First-principles data

| formula | space group | method | remark | energy of mixing from CsKAgBiBr6 and CsKAgBiI6 in the F-43m structure [meV/atom] |
|---|---|---|---|---|
| CsKAgBiI4Br2 | I-4m2 | WC | doubtful: it includes the strain energy of another functional's geometry | 3.134 |